Simulation summary

crystal, case, functional, remark, result
HfS2 (P-3m1) with 2.08% of the S sites occupied by N (6.2×10²⁰ cm⁻³), "ordered uncharged dopants in a bulk layered crystal, r2SCAN+rVV10-optimized lattice of the undoped material, spin-orbit effects ignored", TASK on r2SCAN+rVV10 geometries, not checked against measurements, Fermi level below the valence band edge (undoped host with as many holes in rigid bands) 0.114 eV; density of states at the Fermi level (undoped host with as many holes in rigid bands) 5.5e+21 per eV per cm³
crystalline InAlP2 (P-4m2) with 6.8×10²⁰ cm⁻³ of Be impurities at 6.25% In-site occupancy, "ordered alloy, neutral dopants in a periodic supercell, undoped r2SCAN lattice parameters, without SOC", r²SCAN, not checked against measurements, Fermi level below the valence band edge 0.198 eV; Fermi level below the conduction band edge 2.135 eV
hexagonal 2H-WSe2 (P63/mmc) with W sites 4.17% occupied by V (6.7×10²⁰ dopants/cm³), "ordered uncharged dopants in a bulk layered crystal, r2SCAN+rVV10-optimized lattice of the undoped material, spin-orbit effects ignored", LAK on r2SCAN+rVV10 geometries, not checked against measurements, Fermi level below the valence band edge (undoped host with as many holes in rigid bands) 0.300 eV; density of states at the Fermi level (undoped host with as many holes in rigid bands) 5.2e+21 per eV per cm³
GaP (F-43m) with Mg on 3.12% of the Ga sites (7.7×10²⁰ cm⁻³), "periodic array of neutral dopants, at the undoped r2SCAN lattice, no spin-orbit coupling", LAK on r2SCAN geometries, not checked against measurements, Fermi level below the valence band edge 0.191 eV; Fermi level below the conduction band edge 2.426 eV
2H-MoS2 (P63/mmc) with V on 3.12% of the Mo sites (5.8×10²⁰ cm⁻³), "bulk layered crystal, periodic array of neutral dopants, at the undoped r2SCAN+rVV10 lattice, no spin-orbit coupling", LAK on r2SCAN+rVV10 geometries, not checked against measurements, Fermi level below the valence band edge (undoped host with as many holes in rigid bands) 0.324 eV; density of states at the Fermi level (undoped host with as many holes in rigid bands) 2.9e+21 per eV per cm³
"C-substituted AlAs (F-43m, As-site dopant fraction 6.25%, dopant concentration 1.4×10²¹ cm⁻³)", "neutral dopants in a periodic supercell, undoped r2SCAN lattice parameters, without SOC", HSE06 on r2SCAN geometries, not checked against measurements, Fermi level below the valence band edge 0.209 eV; Fermi level below the conduction band edge 2.164 eV
As-site-doped AlAs (F-43m) with 6.8×10²⁰ Si atoms per cm³ (3.12% of that sublattice), "neutral dopants in a periodic supercell, undoped r2SCAN lattice parameters, without SOC", LAK on r2SCAN geometries, not checked against measurements, Fermi level below the valence band edge (undoped host with as many holes in rigid bands) 0.146 eV; density of states at the Fermi level (undoped host with as many holes in rigid bands) 6.9e+21 per eV per cm³
In-site-doped InSb (F-43m) with 2.3×10²⁰ Be atoms per cm³ (1.56% of that sublattice), "ordered neutral dopants, r2SCAN+rVV10 lattice parameters of the pristine host, spin-orbit coupling neglected", LAK on r2SCAN geometries, not checked against measurements, Fermi level below the valence band edge (undoped host with as many holes in jellium) 0.126 eV
GaAlAs2 (space group P-4m2) with 6.25% of the As atoms replaced by Si (1.4×10²¹ cm⁻³), "ordered alloy, neutral dopants in a periodic supercell, undoped r2SCAN lattice parameters, without SOC", HSE06 on r2SCAN geometries, not checked against measurements, Fermi level below the valence band edge 0.242 eV; Fermi level below the conduction band edge 1.953 eV
R3m γ-InSe with 6.25% Zn_In (Zn concentration 1.1×10²¹ cm⁻³), "bulk layered, fixed cell of the undoped crystal (r2SCAN+rVV10), periodic neutral dopants, lower-half site (along z) with 3 Se and 1 In nearest neighbors, 3m site, SOC excluded", r2SCAN on r2SCAN+rVV10 geometries, "not checked against measurements; another form is close in energy, and other methods may prefer it", Fermi level below the valence band edge (undoped host with as many holes in jellium) 0.462 eV
GaAs (F-43m) with Mn on 3.12% of the Ga sites (6.9×10²⁰ cm⁻³), "periodic array of neutral dopants, at the undoped r2SCAN lattice, site symmetry -43m, no spin-orbit coupling", LAK on r2SCAN geometries, not checked against measurements, Fermi level below the valence band edge (undoped host with as many holes in rigid bands) 0.222 eV; density of states at the Fermi level (undoped host with as many holes in rigid bands) 4.9e+21 per eV per cm³
InAlP2 (P-4m2) with Zn on 12.5% of the Al sites (1.4×10²¹ cm⁻³), "ordered alloy, periodic array of neutral dopants, at the undoped r2SCAN lattice, no spin-orbit coupling", LAK on r2SCAN geometries, not checked against measurements, Fermi level below the valence band edge (undoped host with as many holes in rigid bands) 0.282 eV; density of states at the Fermi level (undoped host with as many holes in rigid bands) 9.7e+21 per eV per cm³